Calculated properties

Ba3O9Sb2Sr (P-1) by DFT-r2SCAN → density 5.99 g/cm³, energy above competing phases -42 meV/atom, cohesive energy 5.11 eV/atom
C6Mn2N6Os (P-31m) by DFT-r2SCAN → shear modulus 29 GPa, Young's modulus 77 GPa
Y3Cu4W8SbO32 (C2) by DFT-HSE06 → volume 12.5 Å³ per atom
GaTa (P4/mmm) by DFT-r2SCAN → density 12.79 g/cm³, energy above competing phases 167 meV/atom, cohesive energy 5.52 eV/atom, states at Fermi level 0.40 per eV per atom
NaCu2O2 (Pnma), (001) surface by RPBE → adsorption energy of whole O2 in RPBE -0.34 eV
Bi2NiTi4 (I4/mcm), (110) facet by RPBE (remark: on (110), next to Ti) → energy of H2O's fragments side by side in RPBE -1.57 eV
La3SbI3 (I4132), (100) surface by DFT-r2SCAN (remark: on (100), next to La) → barrier to splitting adsorbed H2 in r2SCAN 0.69 eV, barrier to splitting gaseous H2 in r2SCAN 0.49 eV, energy of H2's fragments side by side in r2SCAN -0.05 eV, transition-state energy for splitting H2 in r2SCAN 0.49 eV
Pb2Bi2NiTi3O12 (P1) by r2SCAN+U+rVV10 → net magnetic moment 0.00 μB per atom
FeGeSi30 (P1), sulfur interstitial by r2SCAN, against HSE06's band edges → defect's donor level, below the conduction-band bottom 0.78 eV, defect's acceptor level, above the valence-band top 0.71 eV, defect's deepest level, from the nearer band edge 0.52 eV
Al3CoHf2 (P6_3/mmc), (10-10) facet by DFT-r2SCAN → work function 3.87 eV
Ni4P4VZr4 (I4/m) by DFT-r2SCAN → volume 14.2 Å³ per atom
Fe2Co3Ga (P-3m1) by DFT-r2SCAN → largest atomic moment 3.00 μB, magnetisation 1.70 T, size of the spin polarisation at Fermi level 65 %, lead of parallel spins over the best other order 116 meV per magnetic atom
GeLu2Te (I4_1/amd) by r2SCAN+rVV10 → net magnetic moment 0.00 μB per atom
Hf5NiPb3 (P6_3/mcm) by r2SCAN+rVV10 → bulk modulus 119 GPa
Cr3NRh (Pm-3m), (310) facet by DFT-r2SCAN → work function 3.99 eV
Mg5Pt3 (C2/m) by DFT-r2SCAN → calculated band gap 0.00 eV